Calculated properties

[SevenNet-l3i5 (machine-learned potential)] MgHfCuZn (F-43m): formation energy from the elements = -0.14 eV/atom